zircon-type HfSiO₄, neutral point defect V_Si
functional: r2SCAN
change of the net moment by a vacancy: 0.00 μB

Zn2Sn2As3P (C2), neutral Zn vacancy
functional: r2SCAN+rVV10
change of the net moment by a vacancy: 0.00 μB

KAu₃In₄ (P4/mmm), neutral point defect V_K
functional: r2SCAN
change of the net moment by a vacancy: 0.00 μB

Ca2PtN2 (Immm), neutral Ca vacancy
functional: r2SCAN
change of the net moment by a vacancy: 0.00 μB

ScFe₃Co₈Ga₄ (R-3m), neutral point defect V_Co
functional: r2SCAN
change of the net moment by a vacancy: 0.68 μB

ThHf3N5 (Cmcm), neutral N vacancy
functional: r2SCAN
change of the net moment by a vacancy: 0.00 μB

Cu2CdSnTe2Se2 (Fmm2), neutral Cd vacancy
functional: r2SCAN+rVV10
change of the net moment by a vacancy: 0.00 μB

MgNiGe₂O₆ (C2/c), neutral point defect V_Ni
functional: r2SCAN+U
change of the net moment by a vacancy: 2 μB

CaPt2AlSi (P4/nmm), neutral Ca vacancy
functional: r2SCAN
change of the net moment by a vacancy: 0.00 μB

Hg5Ga2Se8 (I-4m2), neutral Se vacancy
functional: r2SCAN+rVV10
change of the net moment by a vacancy: 0.00 μB

YNbN₂ (P6₃/mmc), neutral point defect V_N
functional: r2SCAN
change of the net moment by a vacancy: 1.01 μB

Gd₂Pd₂In (P4/mbm), neutral point defect V_Pd
functional: r2SCAN
change of the net moment by a vacancy: 0.00 μB

TiVIr₂ (Cmcm), neutral point defect Vac_V
functional: r2SCAN
change of the net moment by a vacancy: 0.63 μB

Cs2RuO4 (Pnma), neutral O vacancy
functional: r2SCAN
change of the net moment by a vacancy: 0.00 μB

ferroelectric orthorhombic HfO₂, neutral point defect V_O
functional: r2SCAN
change of the net moment by a vacancy: 0.00 μB

HgCd₃Te₄ (P-43m), neutral point defect V_Hg
functional: r2SCAN+rVV10
change of the net moment by a vacancy: 0.00 μB

Zr₃BiN (Cmcm), neutral point defect V_N
functional: r2SCAN
change of the net moment by a vacancy: 0.00 μB

beta-V₂O(PO₄) (I4₁/amd), neutral point defect Vac_O
functional: r2SCAN
change of the net moment by a vacancy: 0.00 μB

PdV₂O₆ (P-1), neutral point defect Vac_O
functional: r2SCAN
change of the net moment by a vacancy: 0.00 μB

NaSr2Pd (C2/m), neutral Sr vacancy
functional: r2SCAN
change of the net moment by a vacancy: 0.00 μB

CaPdIn (Pnma), neutral point defect V_Ca
functional: r2SCAN
change of the net moment by a vacancy: 0.00 μB

Ti3RuO8 (Immm), neutral O vacancy
functional: r2SCAN
change of the net moment by a vacancy: 0.12 μB

MgZn3S4 (P-43m), neutral Zn vacancy
functional: r2SCAN
change of the net moment by a vacancy: 1.98 μB

orthorhombic Ni₃(AsO₄)₂, neutral point defect V_O
functional: r2SCAN+U
change of the net moment by a vacancy: 0.00 μB